At the HSE06 ΔSCF on r2SCAN+rVV10 geometries level, a C atom (bonded to 3 H and Ga) of intact adsorbed GaMe3 on partially F-terminated AlN(0001) (three F to every four top Al atoms) (adsorbate coverage of 1.00 per nm²) (remark: its lab check passed, but had no case like this; the slab has an unscreened polarization field; the slab's own field lowers the top's lines by roughly 0.55 eV against the substrate's; at best metastable, as a reacted form is lower; a bond of the surface opens) shows a C 1s core-level binding energy (CLBE, from the surface's pre-adsorption vacuum level, aligned to one measured peak) of 289.55 eV.